Computed values

lanthanum arsenate [Cmc2₁], same cell size and shape as LaTaO₄ / DFT (PBE) / average nearest-neighbor distance ⟨dNN⟩ 1.907 Å / ⟨dNN⟩ (As site, 6-fold coordination) 2.000 Å
ordered In₀.₇₅Ga₀.₂₅Se [P3m1], -1% equibiaxial strain in (11-20) / MACE-MPA-0+D3(BJ) (machine-learned potential) / E(ε) − E(0) 1.105 meV/atom / mean in-plane stress σ∥ (positive = tensile) -0.624 GPa